DFT results

Compound, Space group, Case, Theory, Remark, Largest local magnetic moment (spin contribution) [Bohr magnetons]
HfCrFeAl(110) surface, F-43m, 8.6 Å thin film, r2SCAN, doubtful, 3.546
V2SiO5, I41/amd, -, r2SCAN+D3(BJ), -, 1.670
LiLuS2, R-3m, "P_S, site fraction 1/14", r2SCAN, doubtful, 0.510
UPO4Cl(001) surface, Cmcm, 3.5 Å thin film, PBEsol+U, -, 2.051
Ti4Ru2NiAl9, P4mm, "Mn_Ti (site 4 of 4), site fraction 1/8", r2SCAN+rVV10, -, 3.462
LiGdO2, Pnma, -, HSEsol, -, 6.849
BaTa2O6, C2/m, "Mo_Ta, site fraction 1/12", PBEsol, doubtful: two programs disagree under PBEsol, 0.464
RbMnI3, P63/mmc, -, TASK, -, 4.507